Calculated properties

Q: What does HISS+SOC give for SrRu2GeP (I4mm)?
A: The density of states N(E) averaged over approximately EF ± 0.4 eV is 0.337 states/eV per atom.

Q: What does r2SCAN+SOC give for a neutral Hf-on-Rh antisite in Hf3Rh2CuGaAl2 (Cm) (27-atom cell)?
A: The density of states N(E) averaged over approximately EF ± 0.4 eV is 0.443 states/eV per atom.

Q: What does HSE give for the point defect Sb_Si (4-fold site) in Ca2Rh4AlSi3 (C222, #21) (substitution level 1/9)?
A: The density of states N(E) averaged over approximately EF ± 0.4 eV is 0.321 states/eV per atom.

Task: estimate the r²SCAN result for FeCo5Al6 (Cmmm).
Answer: density of states N(E) averaged over approximately EF ± 0.4 eV 0.284 states/eV per atom

Q: What does r²SCAN give for the point defect V_Nb^× in NbWTi2C4 (R-3m, #166) (32 atoms/cell)?
A: The density of states N(E) averaged over approximately EF ± 0.4 eV is 0.275 states/eV per atom.

Task: estimate the HSE result for a neutral Ga vacancy (site 2 of 3) in La2Cu3Ga4Al (P-4m2) (30-atom cell).
Answer: density of states N(E) averaged over approximately EF ± 0.4 eV 0.417 states/eV per atom

Q: What does HSE give for the point defect Cr_Mo (site 1 of 4) in TaMo4CN4 (P3m1, #156) (doped with 6.25% chromium)?
A: The density of states N(E) averaged over approximately EF ± 0.4 eV is 0.284 states/eV per atom, the spin polarisation in the vicinity of the Fermi level is 0.88 %, the total spin moment ms of the cell is 2.731 Bohr magnetons and the max. atomic spin moment ms is 2.710 Bohr magnetons.

Q: What does GGA-PBEsol give for the point defect V_Co^× in SrCo6S8 (R-3, #148) (30 atoms/cell) (remark: doubtful: the average over energy may be far from the value at the Fermi level itself, and can even change the other way)?
A: The density of states N(E) averaged over approximately EF ± 0.4 eV is 0.632 states/eV per atom.

Task: estimate the TASK result for SnCdSTe (Pmmn, #59).
Answer: density of states N(E) averaged over approximately EF ± 0.4 eV 0.085 states/eV per atom

Q: What does HSE give for Ir15SbSi20 (Cm, #8)?
A: The density of states N(E) averaged over approximately EF ± 0.4 eV is 0.145 states/eV per atom.

Q: What does r²SCAN give for Ba2Ag4Sn3Bi (P-4m2, #115)?
A: The density of states N(E) averaged over approximately EF ± 0.4 eV is 0.438 states/eV per atom.

Q: What does r²SCAN give for the point defect As_Si (site 1 of 3) in Ru6ZnSi5 (C2/m, #12) (substitution level 1/10)?
A: The density of states N(E) averaged over approximately EF ± 0.4 eV is 0.253 states/eV per atom.

Task: estimate the GGA-PBEsol result for Ta2AlC MAX phase.
Answer: density of states N(E) averaged over approximately EF ± 0.4 eV 0.308 states/eV per atom

Task: estimate the BEEF-vdW result for the point defect Li_Zr in CdI2-type ZrTe2 (substitution level 1/9).
Answer: density of states N(E) averaged over approximately EF ± 0.4 eV 0.377 states/eV per atom

Q: What does TM give for As substituting for S in Cs2WSBr5 (I4mm) (1 in 4) (remark: doubtful: the average over energy may be far from the value at the Fermi level itself, and can even change the other way)?
A: The density of states N(E) averaged over approximately EF ± 0.4 eV is 0.352 states/eV per atom.

Q: What does r²SCAN give for the point defect Zn_Mg^× (next to 2 Zn) in SrMg4Zn (Pmma, #51) (24 atoms/cell)?
A: The density of states N(E) averaged over approximately EF ± 0.4 eV is 0.465 states/eV per atom.

Task: estimate the mBEEF result for Fe2CoPd (P4/mmm, #123).
Answer: density of states N(E) averaged over approximately EF ± 0.4 eV 0.580 states/eV per atom, spin polarisation in the vicinity of the Fermi level -58.10 % and max. atomic spin moment ms 3.230 Bohr magnetons

Task: estimate the vdW-DF3-opt1 result for CaMgCu (P4/nmm, #129).
Answer: density of states N(E) averaged over approximately EF ± 0.4 eV 0.594 states/eV per atom

Task: estimate the r²SCAN result for Mn substituting for Ti (3-fold site) in Ti3GaN2 (P63/mmc) (1 in 24).
Answer: density of states N(E) averaged over approximately EF ± 0.4 eV 0.454 states/eV per atom, spin polarisation in the vicinity of the Fermi level -1.72 %, total spin moment ms of the cell 2.942 Bohr magnetons and max. atomic spin moment ms 3.534 Bohr magnetons

Task: estimate the GGA-PBEsol result for a vanadium atom occupying a niobium lattice site (site 3 of 3) in HfNb3CN2 (C2, #5) (substitution level 1/15).
Answer: density of states N(E) averaged over approximately EF ± 0.4 eV 0.415 states/eV per atom

Task: estimate the OFR2 result for Pd17PtTe12 (Amm2).
Answer: density of states N(E) averaged over approximately EF ± 0.4 eV 0.560 states/eV per atom

Q: What does r²SCAN give for Mg4CuSe5 (Immm, #71)?
A: The density of states N(E) averaged over approximately EF ± 0.4 eV is 0.329 states/eV per atom.

Task: estimate the r²SCAN result for Zr4MgTi11Ru8 (I4mm, #107).
Answer: density of states N(E) averaged over approximately EF ± 0.4 eV 0.698 states/eV per atom

Task: estimate the vdW-DF2 result for Zn substituting for Ir in Nb3Ir (Pm-3n) (1 in 8).
Answer: density of states N(E) averaged over approximately EF ± 0.4 eV 0.853 states/eV per atom

Task: estimate the HSE result for ScZn2Ga (P4/mmm).
Answer: density of states N(E) averaged over approximately EF ± 0.4 eV 0.448 states/eV per atom

Q: What does GGA-PBEsol give for the point defect Ir_Pt in fluorite-type PtAl2 (Fm-3m, #225) (substitution level 1/8)?
A: The density of states N(E) averaged over approximately EF ± 0.4 eV is 0.403 states/eV per atom.

Task: estimate the v2-sregTM result for the point defect H_i^× in Ba3AgSb2O9 (P-3m1, #164) (45 atoms/cell) (remark: doubtful: a missing or small moment may come from starting with too little spin, or none).
Answer: density of states N(E) averaged over approximately EF ± 0.4 eV 0.196 states/eV per atom

Task: estimate the HSE result for the point defect N_i^× in Ni6In2N (P4/mmm, #123) (36 atoms/cell).
Answer: density of states N(E) averaged over approximately EF ± 0.4 eV 0.348 states/eV per atom

Q: What does HSE give for Ag4Al3 (P1, #1)?
A: The density of states N(E) averaged over approximately EF ± 0.4 eV is 0.262 states/eV per atom.

Q: What does vdW-DF2 give for Sc4IrCu2In (C2/m, #12)?
A: The density of states N(E) averaged over approximately EF ± 0.4 eV is 0.698 states/eV per atom.

Q: What does DFT-LDA give for W2Pt6Cu3Ag (I4mm)?
A: The density of states N(E) averaged over approximately EF ± 0.4 eV is 0.642 states/eV per atom.

Task: estimate the HSEsol+SOC result for the point defect I_S in 1T-TaS2 (doped with 5.56% iodine).
Answer: density of states N(E) averaged over approximately EF ± 0.4 eV 0.218 states/eV per atom